NiMoB$_{2}$(010) surface (P2$_{1}$/m), film 6.0 angstroms in thickness
functional: r2SCAN meta-GGA
WF: 4.99 eV